Computed values

ZnSc7N8 (Fm-3m), element: Sc by r²SCAN, with a core hole => mean E_B(Sc 2p3/2) with the core hole included 397.84 eV, site-to-site spread in Sc 2p3/2 binding energy (max − min) 0.43 eV
Sc6N7 (P-3m1), element: Sc by r²SCAN, with a core hole => mean E_B(Sc 2p3/2) with the core hole included 398.78 eV, site-to-site spread in Sc 2p3/2 binding energy (max − min) 0.36 eV
zinc scandium nitride ZnSc₉N₁₀ (R3m, rhombohedral), element: Sc by r²SCAN, with a core hole => mean E_B(Sc 2p3/2) with the core hole included 398.00 eV, site-to-site spread in Sc 2p3/2 binding energy (max − min) 0.88 eV